Simulation summary

Task: estimate the r²SCAN+D3(BJ)-ATM result for an In(Sb) center in Sc6Sb2P (P-62m) (In doping level: 16.7%).
Answer: density of states within about 0.4 eV of the Fermi energy 1.080 states/eV per atom

Q: What does mBEEF give for As8Se3 (R-3m)?
A: The density of states within about 0.4 eV of the Fermi energy is 0.100 states/eV per atom.

Q: What does mTASK give for a Bi(S) center (site 4 of 4) in 6R-tantalum disulfide (1/16 substitution)?
A: The density of states within about 0.4 eV of the Fermi energy is 0.426 states/eV per atom.

Q: What does HISS give for intermetallic Re3PtFe4 (Fmm2)?
A: The density of states within about 0.4 eV of the Fermi energy is 0.589 states/eV per atom.

Q: What does r²SCAN+rVV10 give for an Au(Pd) center (site 2 of 4) in intermetallic Pd9Cu2Bi (P4/mmm) (1/18 substitution)?
A: The density of states within about 0.4 eV of the Fermi energy is 0.756 states/eV per atom.

Q: What does PBEsol give for a neutral Zn(Fe) center in intermetallic FeIr3Zn2 (Cmmm) (36 atoms/cell)?
A: The density of states within about 0.4 eV of the Fermi energy is 0.650 states/eV per atom, the degree of spin polarisation around EF is 22.52 %, the net spin magnetic moment per cell is 18.95 μB and the highest spin magnetic moment among all atomic sites is 2.964 μB.

Task: estimate the r²SCAN result for an In(Pd) center in intermetallic Co3Pd2 (P63/mmc) (In doping level: 25%).
Answer: density of states within about 0.4 eV of the Fermi energy 0.787 states/eV per atom, degree of spin polarisation around EF -64.02 %, net spin magnetic moment per cell 12.57 μB and highest spin magnetic moment among all atomic sites 2.165 μB

Q: What does AM05 give for Ti2V2C3N (R-3m)?
A: The density of states within about 0.4 eV of the Fermi energy is 0.446 states/eV per atom.

Task: estimate the PBEsol result for intermetallic VPt14Zn (P4/mmm).
Answer: density of states within about 0.4 eV of the Fermi energy 1.095 states/eV per atom

Q: What does PBEsol give for a Cd(La) center in GdFeO3-type lanthanum titanium trioxide (Cd doping level: 12.5%)?
A: The density of states within about 0.4 eV of the Fermi energy is 0.398 states/eV per atom.

Task: estimate the r²SCAN result for a neutral Y vacancy in Y2SiS (I41/amd) (32-atom cell).
Answer: density of states within about 0.4 eV of the Fermi energy 0.380 states/eV per atom

Task: estimate the r²SCAN result for Ba2Au4AlGe3 (P-4m2).
Answer: density of states within about 0.4 eV of the Fermi energy 0.435 states/eV per atom

Q: What does PBEsol give for intermetallic Ti2PdIn (P4/mmm)?
A: The density of states within about 0.4 eV of the Fermi energy is 1.153 states/eV per atom.

Task: estimate the r²SCAN+SOC result for a Pt(Ni) center in intermetallic Sc4IrNiCu2 (R-3m) (1/4 substitution).
Answer: density of states within about 0.4 eV of the Fermi energy 0.612 states/eV per atom

Task: estimate the PBEsol result for a Sn(Ge) center in Heusler MnCo2Ge (1/8 substitution).
Answer: density of states within about 0.4 eV of the Fermi energy 0.412 states/eV per atom, degree of spin polarisation around EF 61.53 %, net spin magnetic moment per cell 40.01 μB and highest spin magnetic moment among all atomic sites 3.034 μB

Task: estimate the r²SCAN-L result for a Pt(Pd) center in intermetallic Y3IrPd2Al3 (P31m) (1/6 substitution).
Answer: density of states within about 0.4 eV of the Fermi energy 0.691 states/eV per atom

Task: estimate the PBEsol result for a neutral C vacancy (next to 1 Mo, 1 Nb and 4 Ti) in Ti6NbMoC4 (R3m) (24-atom cell).
Answer: density of states within about 0.4 eV of the Fermi energy 0.773 states/eV per atom

Q: What does GFN1-xTB (tight binding) give for a neutral V(Ge) center (site 4 of 7) in Ge7Si4C (Cm) (36 atoms/cell)?
A: The density of states within about 0.4 eV of the Fermi energy is 0.249 states/eV per atom.

Task: estimate the PBEsol result for a Sn(Si) center (9-fold site) in barium rhodium silicide (BaRh6Si4) (P-6m2) (Sn doping level: 12.5%).
Answer: density of states within about 0.4 eV of the Fermi energy 0.371 states/eV per atom

Task: estimate the HSE06+D3(BJ) result for Hf substituting for Ta (site 1 of 2) in 4Hc-TaSe2 (P63mc) (1 in 16) (remark: doubtful: the cells may differ in a second way, such as a distortion that only some of them made, so their differences needn't come from the stated change).
Answer: density of states within about 0.4 eV of the Fermi energy 0.404 states/eV per atom

Task: estimate the rev-vdW-DF2 result for Sb substituting for Bi in Ti4SnBiN2 (P-6m2) (1 in 4).
Answer: density of states within about 0.4 eV of the Fermi energy 0.607 states/eV per atom

Task: estimate the OFR2 result for AuBi2As (R3m).
Answer: density of states within about 0.4 eV of the Fermi energy 0.434 states/eV per atom

Q: What does LDA give for Ti3Mo2Si3C8 (P3m1)?
A: The density of states within about 0.4 eV of the Fermi energy is 0.354 states/eV per atom.

Q: What does PBEsol give for a Sr(Ti) center in hcp titanium (Sr doping level: 5.56%)?
A: The density of states within about 0.4 eV of the Fermi energy is 1.309 states/eV per atom.

Task: estimate the MS1 result for ordered NbMoS3.5Se0.5 (Pm).
Answer: density of states within about 0.4 eV of the Fermi energy 0.483 states/eV per atom

Task: estimate the TM result for Mg4Pt2Ag (R-3m).
Answer: density of states within about 0.4 eV of the Fermi energy 0.347 states/eV per atom

Q: What does PBEsol give for hexagonal tungsten mononitride (P-6m2)?
A: The density of states within about 0.4 eV of the Fermi energy is 0.505 states/eV per atom.

Task: estimate the r²SCAN result for a neutral V(O) center (site 1 of 3) in ruthenium iridium oxide (RuIr3O8) (Immm) (24 atoms/cell).
Answer: density of states within about 0.4 eV of the Fermi energy 0.476 states/eV per atom

Task: estimate the r²SCAN result for intermetallic PuRh3 (R-3m) (remark: doubtful: a missing or small moment may come from starting with too little spin, or none).
Answer: density of states within about 0.4 eV of the Fermi energy 2.435 states/eV per atom

Q: What does HISS give for Tl substituting for Al in Ag7Al (Fm-3m) (1 in 4) (remark: doubtful)?
A: The density of states within about 0.4 eV of the Fermi energy is 0.193 states/eV per atom.

Task: estimate the PBEsol result for a neutral V(Zn) center (14-fold site) in intermetallic TaCu2Zn3 (P4/mmm) (24 atoms/cell).
Answer: density of states within about 0.4 eV of the Fermi energy 0.395 states/eV per atom

Q: What does r²SCAN+D3(BJ)-ATM give for silver tin selenide (Ag4Sn2Se5) (R-3m)?
A: The density of states within about 0.4 eV of the Fermi energy is 0.444 states/eV per atom.